Calculated properties

| Compound | Space group | System | Theory | Remark | Result |
|---|---|---|---|---|---|
| monoclinic HfO$_{2}$ | P2$_{1}$/c, monoclinic | tantalum on the hafnium site complexed with scandium on the hafnium site, global-minimum configuration found for each charge state | DD-r2SCAN | the supercell may bias an open shell's anisotropy; not checked against measurements | lowest diagonal component of the elastic dipole tensor in its principal axes, for charge state +1 and a Fermi level at the valence band edge (positive if it swells the crystal) -9.0 eV; middle eigenvalue of the elastic dipole tensor, charge state +1, E$_{F}$ at the valence band maximum (positive for lattice expansion) -3.4 eV; P$_{1}$ in the +1 charge state for E$_{F}$ = E$_{v}$ (elastic dipole principal values ordered P$_{1}$ ≥ P$_{2}$ ≥ P$_{3}$, positive for dilatation of the crystal) -2.0 eV |
| GaP | - | magnesium on the gallium site complexed with cadmium on the gallium site, global-minimum configuration found for each charge state | r²SCAN | the pair may not be bound; not checked against measurements | lowest diagonal component of the elastic dipole tensor in its principal axes, for charge state -2 and a Fermi level at the valence band edge (positive if it swells the crystal) 8.1 eV; middle eigenvalue of the elastic dipole tensor, charge state -2, E$_{F}$ at the valence band maximum (positive for lattice expansion) 9.1 eV; P$_{1}$ in the -2 charge state for E$_{F}$ = E$_{v}$ (elastic dipole principal values ordered P$_{1}$ ≥ P$_{2}$ ≥ P$_{3}$, positive for dilatation of the crystal) 9.8 eV |